First-principles data

With r2SCAN+U, we obtain for Fe4Li8O11 (P1) an electrons per atom (filled shells, Fe 3d) of 5.7, a band centre from the valence band top (filled shells, Fe 3d) of -5.60 eV, an electrons per atom (filled shells, O 2p) of 5.2 and a band centre from the valence band top (filled shells, O 2p) of -2.70 eV.